Relaxed structures from a DFT study of Si3Ge (P-4m2) with Te on 3.12% of the Ge sites (3.8×10²⁰ cm⁻³); ordered alloy, periodic array of neutral dopants, at the undoped r2SCAN lattice

They can include metastable forms, forms that only their symmetry keeps from distorting, and reference structures, such as a clean host or a free molecule. Many lattices were held, and may come from another functional.

A doped cell (31 Ge, 96 Si and 1 Te atoms), relaxed in r2SCAN on the undoped crystal's lattice:
128
Lattice="7.7711 7.7711 10.9852 7.7711 -7.7711 -10.9852 -7.7711 7.7711 -10.9852" pbc="T T T"
Si 1.945 0 -17.865
Ge 0 0 -16.467
Ge 0 3.884 -16.474
Si 3.884 -1.945 -15.071
Si 0 1.945 -15.069
Si 3.884 1.945 -15.071
Si 1.943 -1.943 -13.73
Si -1.943 1.943 -13.73
Si 1.943 1.943 -13.73
Si -1.941 5.826 -13.73
Si 1.941 5.826 -13.73
Si 5.817 -3.877 -12.391
Si 1.942 0 -12.39
Si 5.828 0 -12.391
Si -1.938 3.885 -12.39
Si 1.938 3.885 -12.39
Si 5.817 3.877 -12.391
Ge 3.878 -3.878 -10.985
Ge 0 0 -10.985
Ge 3.886 0 -10.99
Ge -3.878 3.878 -10.985
Ge 0 3.886 -10.981
Ge 3.878 3.878 -10.985
Ge -3.845 7.771 -10.961
Ge 0 7.771 -10.981
Ge 3.845 7.771 -10.961
Si 3.885 -1.938 -9.581
Si 7.771 -1.931 -9.574
Si 0 1.942 -9.581
Si 3.885 1.938 -9.581
Si 7.771 1.931 -9.574
Si -3.877 5.817 -9.58
Si 0 5.828 -9.58
Si 3.877 5.817 -9.58
Si 7.771 -5.624 -9.426
Si 7.771 5.624 -9.426
Si 1.943 -1.943 -8.24
Si 5.826 -1.941 -8.241
Si -1.943 1.943 -8.24
Si 1.943 1.943 -8.24
Si 5.826 1.941 -8.241
Si -5.79 5.823 -8.205
Si -1.938 5.829 -8.235
Si 1.938 5.829 -8.235
Si 5.79 5.823 -8.205
Si -5.79 9.719 -8.205
Si -1.938 9.713 -8.235
Si 1.938 9.713 -8.235
Si 5.79 9.719 -8.205
Si 5.827 -3.874 -6.888
Si 9.715 -3.874 -6.888
Si 1.945 0 -6.901
Si 5.829 0 -6.897
Si 9.713 0 -6.897
Si -1.945 3.884 -6.9
Si 1.945 3.884 -6.9
Si 5.827 3.874 -6.888
Si 9.715 3.874 -6.888
Si -1.944 7.771 -6.895
Si 1.944 7.771 -6.895
Si 5.826 7.771 -6.88
Ge 0 0 -5.503
Ge 3.884 0 -5.496
Ge 7.771 0 -5.493
Ge -3.884 3.887 -5.493
Ge 0 3.892 -5.502
Ge 3.884 3.887 -5.493
Ge 7.771 3.887 -5.489
Ge -3.879 7.771 -5.483
Ge 0 7.771 -5.493
Ge 3.879 7.771 -5.483
Ge -3.884 11.655 -5.493
Ge 3.884 11.655 -5.493
Si 3.897 -1.944 -4.097
Si 7.771 -1.942 -4.088
Si 11.645 -1.944 -4.097
Si 0 1.945 -4.105
Si 3.897 1.944 -4.097
Si 7.771 1.942 -4.088
Si 11.645 1.944 -4.097
Si 0 5.827 -4.09
Si 3.887 5.826 -4.085
Si 7.771 5.826 -4.084
Si 0 9.715 -4.09
Si 3.887 9.716 -4.086
Si -1.948 1.981 -2.781
Si 1.948 1.981 -2.781
Si -1.942 5.833 -2.751
Si 1.942 5.833 -2.751
Si -1.942 9.71 -2.751
Si 1.942 9.71 -2.751
Si -1.948 13.561 -2.781
Si 1.948 13.561 -2.781
Si 5.83 1.945 -2.745
Si 9.712 1.945 -2.745
Si 5.828 5.828 -2.745
Si 2.147 0 -1.559
Si 13.395 0 -1.559
Si 5.84 0 -1.411
Si 9.702 0 -1.411
Si 1.954 3.894 -1.405
Si 5.833 3.886 -1.405
Si 9.709 3.886 -1.405
Si 1.943 7.771 -1.405
Si 5.829 7.771 -1.404
Si 1.954 11.648 -1.405
Te 0 0 0
Ge 0 3.926 -0.024
Ge 3.893 3.893 0
Ge 7.771 3.885 0.004
Ge 0 7.771 -0.005
Ge 3.885 7.771 -0.004
Ge 0 11.616 -0.024
Si 7.771 1.943 1.405
Si 3.894 1.954 1.405
Si 11.648 1.954 1.405
Si 3.886 5.833 1.405
Si 7.771 5.829 1.404
Si 3.886 9.709 1.405
Si 1.945 5.83 2.745
Si 5.828 5.828 2.745
Si 1.945 9.712 2.745
Si 5.826 3.887 4.085
Si 9.716 3.887 4.085
Si 5.826 7.771 4.084
Ge 7.771 3.879 5.483
Ge 3.887 7.771 5.489
Si 7.771 5.826 6.88
